DFT results

crystal & symmetry & theory & mean Bader charge on carbon atoms [e] & mean Bader charge on hydrogen atoms [e] & mean Bader charge on oxygen atoms [e] & mean Bader charge on nitrogen atoms [e] \\
\hline
C$_{8}$H$_{18}$N$_{2}$O$_{9}$ & P2/c & r2SCAN+rVV10 & 0.92 & 0.35 & -1.26 & -1.16 \\